DFT results

Hf4Pt4AlInSb2 (space group I-4, tetragonal); r²SCAN+rVV10; volume: 20.7 Å³/atom
alpha-carbon monoxide, -3.6% uniaxial deformation along [001], cell otherwise fixed; DD-RSH-CAM; median energy of the optical transitions: 18.34 eV
aluminium tetraoxycarbide (Al4CO4) (space group Cmc21, orthorhombic), +0.5% uniaxial deformation along [100]; HSE; calculated band gap: 5.20 eV
Zr2WTi2C5 (space group R-3m, rhombohedral); r²SCAN; lattice constant a: 3.172 Å; lattice constant c: 77.75 Å; density: 7.678 g/cm³; mean distance to the nearest neighbour: 2.219 Å; shortest distance from W to its first shell of neighbours: 2.194 Å; longest distance from W to its first shell of neighbours: 2.200 Å
MoZrSeTe3 (space group P3m1); HSE (remark: doubtful: it includes the strain energy of another functional's geometry); formation energy: -0.69 eV/atom
CsAgCdTe2 (space group I-4m2, tetragonal); SevenNet-0 (machine-learned potential); bulk modulus: 16 GPa
Ca2VCrF10 (space group P-1, triclinic), external pressure of 6 GPa; GGA-PBEsol; net magnetic moment: 0.36 μB/atom
CoIr2Ge4 (space group C2/m, monoclinic); GGA-PBEsol; net magnetic moment: 0.06 μB/atom